Computed values

r2SCAN+U run on NiPd2O5 (P-1) finished: calculated E_g = 1.24 eV
r2SCAN run on ScSi3N5 (I4/m) finished: calculated E_g = 3.34 eV
HSE06 run on scandium(III) sulfide (C2/m) finished: calculated E_g = 1.84 eV; vs measured: Sc2S3 (Fddd): band gap = 2.8 eV
HSE06 run on Cu2MgGeSe4 (I-4) finished: calculated E_g = 1.30 eV
r2SCAN run on In2IrO5 (P-1) finished: calculated E_g = 0.27 eV
HSE06 run on AgAuBr3 (C2/m) finished: calculated E_g = 1.25 eV
r2SCAN+rVV10 run on Ag2Nb2S5 (Pmm2) finished: calculated E_g = 0.00 eV
HSE06 run on MgCd2TeSe2 (I-4m2) finished: calculated E_g = 1.84 eV
HSE06 run on Ca2FeNbO6 (P21/c) finished: calculated E_g = 3.53 eV
r2SCAN+rVV10 run on ScAl4Bi4 (P21/m) finished: calculated E_g = 0.00 eV
r2SCAN run on AlNbO3 (C2/m) finished: calculated E_g = 0.66 eV
r2SCANh run on Li6ScMg6AlP8 (F-43m) finished: calculated E_g = 2.72 eV
r2SCAN+rVV10 run on Sn2OS3 (P-3) finished: calculated E_g = 1.75 eV
r2SCAN run on Ti3RuO8 (Immm) finished: calculated E_g = 0.00 eV
rev-vdW-DF2 run on ordered In0.5Al0.5S (I-4m2) finished: calculated E_g = 1.04 eV
r2SCAN+rVV10 run on NbCo2CdP3 (P21/m) finished: calculated E_g = 0.00 eV
r2SCAN+rVV10 run on ZnAl2GeSe6 (P21212) finished: calculated E_g = 1.90 eV
HSE06 run on MgHfF6 (Fm-3m) finished: calculated E_g = 9.73 eV
r2SCAN+rVV10 run on MgScSbO5 (Cc) finished: calculated E_g = 4.06 eV
r2SCAN+U run on CoRuO4 (I41md) finished: calculated E_g = 0.00 eV
HSE06 run on Cu2RhIrRe2S8 (I-42m) finished: calculated E_g = 1.11 eV
HSE06 with spin-orbit coupling run on Pd3Al2S6 (Im-3m) finished: calculated E_g = 0.67 eV
r2SCAN+rVV10 run on CdOI2 (Pc) finished: calculated E_g = 2.54 eV
HSE06 run on MnAl2VSe5 (Cm) finished: calculated E_g = 1.56 eV
HSE06 run on MgBeMo2N4 (R3m) finished: calculated E_g = 0.00 eV
HSE06 run on Rh3B7O13Br (F-43c) finished: calculated E_g = 3.11 eV
HSE06 run on Ba6Hf3TaMoTcO18 (P4mm) finished: calculated E_g = 1.03 eV
r2SCAN run on Mg3RuO5 (C2/m), spin polarisation off finished: calculated E_g = 0.00 eV
HSE06 run on GaRuO4 (I41md) finished: calculated E_g = 1.50 eV
r2SCAN+U+rVV10 run on BiTiSiO5 (P1) finished: calculated E_g = 0.00 eV
HSE06 run on Sr2IrO5 (Pnma) finished: calculated E_g = 1.96 eV
r2SCAN+rVV10 run on SnSF2 (P3m1) finished: calculated E_g = 2.41 eV